First-principles data

At the PBEsol level, rhombohedral CdPb2S5Sn2 (space group R-3m, #166) (biaxial ε_∥ = -1.5%, (0001) plane) shows a strain energy per atom of 2.927 meV atom⁻¹ and an avg. in-plane stress (+ = tension) of -1.312 GPa.
According to LDA, trigonal ordered Ga0.5In0.5As0.5Sb0.5 (space group P3m1, #156) ((11-20)-plane biaxial strain: +1.5%, cell clamped out of plane) has a strain energy per atom of 5.254 meV atom⁻¹ and an avg. in-plane stress (+ = tension) of 1.933 GPa.
At the rVV10 level, rhombohedral AsBi3Se6 (space group R3m, #160) (biaxial ε_∥ = +1%, (0001) plane) shows a strain energy per atom of 1.417 meV atom⁻¹ and an avg. in-plane stress (+ = tension) of 0.792 GPa.
According to PET-OMAD-S (machine-learned potential), orthorhombic ordered Sn0.25Si0.75 (space group Cmcm, #63) (biaxial ε_∥ = -3%, (001) plane) has a strain energy per atom of 16.88 meV atom⁻¹ and an avg. in-plane stress (+ = tension) of -3.826 GPa.
At the rVV10 level, trigonal InS3Si (space group P-31m, #162) (biaxial ε_∥ = +0.5%, (0001) plane) shows a strain energy per atom of 0.463 meV atom⁻¹ and an avg. in-plane stress (+ = tension) of 0.698 GPa.
At the r²SCAN level, tetragonal FrInO2 (space group I-42d, #122) (uniaxial [100] strain of -2%) shows a strain energy per atom of 1.666 meV atom⁻¹ and a stress along the uniaxial loading direction (positive for tension) of -1.156 GPa.
According to r²SCAN, orthorhombic Pt2RhZn (space group Cmmm, #65) (biaxial ε_∥ = -1.5%, (001) plane) (remark: doubtful) has a strain energy per atom of 9.186 meV atom⁻¹.
According to r²SCAN, Ag2HgSnS4 (space group I-42m) (-1% uniaxial strain along [001]) has a strain energy per atom of 0.202 meV atom⁻¹ and a stress along the uniaxial loading direction (positive for tension) of -0.265 GPa.
According to PET-OMat-S (machine-learned potential), alpha-zinc diphosphide (biaxial ε_∥ = +2%, (001) plane) has a strain energy per atom of 6.439 meV atom⁻¹ and an avg. in-plane stress (+ = tension) of 2.499 GPa.
According to PET-OMat-S (machine-learned potential), RbMgTlF4 (space group I4mm) (+2.4% biaxial strain in the (001) plane) has a strain energy per atom of 4.661 meV atom⁻¹ and an avg. in-plane stress (+ = tension) of 1.742 GPa.
At the MACE-MPA-0 (machine-learned potential) level, Na2TlNbO4 (space group I-42m) (-3% biaxial strain in the (001) plane, other dimensions held) (remark: doubtful: it relaxed to a cell whose proportions differ from the given one's by over 8%) shows a strain energy per atom of 11.47 meV atom⁻¹ and an avg. in-plane stress (+ = tension) of -3.689 GPa.
According to LDA, Cs5H3F2 (space group C2/m) (+1.2% biaxial strain in the (001) plane) has a strain energy per atom of 0.910 meV atom⁻¹ and an avg. in-plane stress (+ = tension) of 0.457 GPa.
At the SevenNet-0 (machine-learned potential) level, Mo6B3C (space group Amm2) (-1% biaxial strain in the (001) plane) shows a strain energy per atom of 2.663 meV atom⁻¹ and an avg. in-plane stress (+ = tension) of -3.756 GPa.
At the PET-OMat-S (machine-learned potential) level, trigonal dimagnesium silicate (space group P-3m1, #164) (biaxial ε_∥ = +1.5%, (0001) plane) shows a strain energy per atom of 3.161 meV atom⁻¹ and an avg. in-plane stress (+ = tension) of 3.038 GPa.
According to rev-vdW-DF2, tetragonal ordered Ge0.375Si0.625 (space group P-4m2, #115) (biaxial ε_∥ = +1.2%, (110) plane) has a strain energy per atom of 2.785 meV atom⁻¹ and an avg. in-plane stress (+ = tension) of 1.708 GPa.
At the MACE-MPA-0 (machine-learned potential) level, monoclinic Cd2Cs2SnTe4 (space group C2/m, #12) (uniaxial [100] strain of -3%) shows a strain energy per atom of 3.460 meV atom⁻¹ and a stress along the uniaxial loading direction (positive for tension) of -0.943 GPa.
At the PET-OMat-S (machine-learned potential) level, tetragonal FePdPtTa (space group I-4m2, #119) ((001)-plane biaxial strain: +2%, cell clamped out of plane) shows a strain energy per atom of 15.53 meV atom⁻¹ and an avg. in-plane stress (+ = tension) of 8.456 GPa.
According to PET-OMAD-S+D3(BJ) (machine-learned potential), tetragonal Cs2I4Se (space group I4/mmm, #139) (biaxial ε_∥ = +1.5%, (001) plane) has a strain energy per atom of 1.171 meV atom⁻¹ and an avg. in-plane stress (+ = tension) of 0.260 GPa.
According to r²SCAN, β-beryllium monoxide (biaxial ε_∥ = +1.5%, (110) plane) has a strain energy per atom of 4.903 meV atom⁻¹ and an avg. in-plane stress (+ = tension) of 7.213 GPa.
According to MACE-MPA-0 (machine-learned potential), ZrGe2O6 (space group P-31m) (+4.5% shear strain between [11-20] and [0001]) has a strain energy per atom of 8.628 meV atom⁻¹ and a shear component of the stress tensor of 5.677 GPa.
At the PBEsol level, L12 Ag3In (applied [110]–[001] shear of +5.4%) (remark: doubtful) shows a strain energy per atom of 4.181 meV atom⁻¹.
At the PET-OMAD-S (machine-learned potential) level, rhombohedral ordered ZnS0.75Te0.25 (space group R3m, #160) (uniaxial [0001] strain of -4.5%) shows a strain energy per atom of 14.43 meV atom⁻¹ and a stress along the uniaxial loading direction (positive for tension) of -4.701 GPa.
At the r²SCAN level, cubic distrontium germanide (space group Fm-3m, #225) (uniaxial [111] strain of -1%) shows a strain energy per atom of 0.497 meV atom⁻¹ and a stress along the uniaxial loading direction (positive for tension) of -0.384 GPa.
According to PET-OMat-S (machine-learned potential), trigonal BeTe2Zn (space group P3m1, #156) (biaxial ε_∥ = -2.25%, (0001) plane) has a strain energy per atom of 9.333 meV atom⁻¹ and an avg. in-plane stress (+ = tension) of -2.620 GPa.
At the PBEsol level, CeFeGe3 (space group I4mm) (+2% uniaxial strain along [001]) shows a strain energy per atom of 2.902 meV atom⁻¹ and a stress along the uniaxial loading direction (positive for tension) of 2.842 GPa.
At the PBEsol level, trigonal ordered Cd0.625Hg0.375S (space group P3m1, #156) (biaxial ε_∥ = -1%, (0001) plane) shows a strain energy per atom of 1.490 meV atom⁻¹ and an avg. in-plane stress (+ = tension) of -0.958 GPa.
According to r2SCAN+D3(BJ), 2H-stannic sulfide (uniaxial [11-20] strain of -0.8%) has a strain energy per atom of 0.610 meV atom⁻¹ and a stress along the uniaxial loading direction (positive for tension) of -1.030 GPa.
At the SCAN+rVV10 level, TaIrGe (space group F-43m) (-1% biaxial strain in the (110) plane) shows a strain energy per atom of 4.174 meV atom⁻¹ and an avg. in-plane stress (+ = tension) of -3.970 GPa.
At the vdW-DF3-opt2 level, orthorhombic CuGaSeTe (space group I212121, #24) (biaxial ε_∥ = +1.6%, (100) plane) shows a strain energy per atom of 2.157 meV atom⁻¹ and an avg. in-plane stress (+ = tension) of 1.068 GPa.
According to PET-OMat-S (machine-learned potential), tetragonal GeSi3Sn2 (space group I-4m2, #119) ((001)-plane biaxial strain: +3%, cell clamped out of plane) has a strain energy per atom of 18.06 meV atom⁻¹ and an avg. in-plane stress (+ = tension) of 3.479 GPa.
According to PET-OMat-S (machine-learned potential), RuSn2 (space group I4/mcm) (+0.8% biaxial strain in the (100) plane) has a strain energy per atom of 1.754 meV atom⁻¹ and an avg. in-plane stress (+ = tension) of 1.683 GPa.
At the MACE-MPA-0 (machine-learned potential) level, LiScPtSn (space group F-43m) (+3% biaxial strain in the (001) plane) shows a strain energy per atom of 10.11 meV atom⁻¹ and an avg. in-plane stress (+ = tension) of 3.147 GPa.